Simulation summary

Calculations on the reaction RuO(OH)* → RuO2* + H* on Ru/Si-terminated CsCl-type RuSi(110) with rev-vdW-DF2 (remark: this method puts whole depositions too far uphill; the surface itself rearranges) yield an energy of reaction with all species adsorbed separately of -0.32 eV.
With optB88-vdW//rev-vdW-DF2, we obtain for acac(ads) + N2H4(ads) → Hacac(ads) + NH2NH(ads) on Rh(111) (Hacac: acetylacetone (enol), acac: acetylacetonate) (remark: not checked against measurements) an energy of reaction with all species adsorbed separately of -0.24 eV.
With RPBE//rev-vdW-DF2, we obtain for the surface reaction CH3C(C)C(C)CH3(ads) + O(ads) → CH3C(C)C(C)CH2(ads) + OH(ads) on Ru(0001) (remark: not checked against measurements) an energy of reaction with all species adsorbed separately of 0.81 eV.
With RPBE//rev-vdW-DF2, we obtain for surface decomposition of SiHI2* to SiI2* + H* on the Si termination of CoSi2(111) (remark: not checked against measurements) an energy of reaction with all species adsorbed separately of -0.26 eV.
With r2SCAN on r2SCAN+rVV10 geometries, we obtain for the reaction Zr-O + HF → Zr-F + H-O of one molecule with one Zr-O bond in a-Zr2Al2O7 (mean over 2 typical bonds) (remark: the same calculation in r2SCAN+rVV10 missed its lab check on reaction energies; a learned potential made the glass; the search is unsure in glasses with a metal; many such bonds gave no path; at some sites the attacked bond doesn't fully break) a reaction energy ΔE referenced to the isolated molecule and the bare glass, negative if favorable of 0.38 eV.
Calculations on the reaction CNH2* → NH2* + C* on Al-terminated RuAl(100) with r2SCAN+rVV10//rev-vdW-DF2 (remark: not checked against measurements) yield an energy of reaction with all species adsorbed separately of -0.74 eV.
Calculations on the surface reaction CHCHCHCCHO(ads) + O(ads) → CCHCHCCHO(ads) + OH(ads) on Ir(111) with optB88-vdW//rev-vdW-DF2 (remark: not checked against measurements) yield an energy of reaction with all species adsorbed separately of 0.33 eV.
With r2SCAN+rVV10, we obtain for the reaction Si-C + HBr → Si-Br + H-C of one molecule with one Si-C bond in hydrogenated amorphous silicon carbonitride (SiCN:H) with 39% H (modelled as Si36N22C28H54) (mean over 3 typical bonds) (remark: this method missed its lab check on reaction energies; the glass is a bond-switching model; many such bonds gave no path) a reaction energy ΔE referenced to the isolated molecule and the bare glass, negative if favorable of 0.47 eV.
Calculations on CH2CCH* dissociation to CHCCH* + H* at the (111) surface of molybdenum with r2SCAN+rVV10//rev-vdW-DF2 (remark: not checked against measurements) yield an energy of reaction with all species adsorbed separately of -0.13 eV.
With r2SCAN+rVV10, we obtain for the reaction OH* + ethanedithiol → C2H5S2* + H2O (ethanedithiol = 1,2-ethanedithiol) on amorphous HfO2 with 6.7 OH per nm² (1.19 nm² cell) (remark: not checked against measurements; one patch of a glass that a learned potential made; the product isn't quite the equation's) a reaction energy before product desorption, relative to the separated reactants of -0.73 eV and a net reaction energy with reactants and products at infinite separation of -0.25 eV.
Calculations on the reaction Mo(N(CH3)2)4* + H* → Mo(N(CH3)2)3* + HN(CH3)2* on Si-terminated tetragonal MoSi2(112) with RPBE//rev-vdW-DF2 (remark: this method puts whole depositions too far uphill) yield an energy of reaction with all species adsorbed separately of -2.85 eV.
Calculations on the reaction MoO2Cl2 → MoO2Cl* + Cl* at a full inhibitor layer of pyridine (bound by pyridine → C5H4N* + ½ H2; 4.5 per nm²) on bare (100) face of TiN (1.78 nm² cell) with optB88-vdW//r2SCAN+rVV10 (remark: not checked against measurements) yield a reaction energy before product desorption, relative to the separated reactants of -1.53 eV.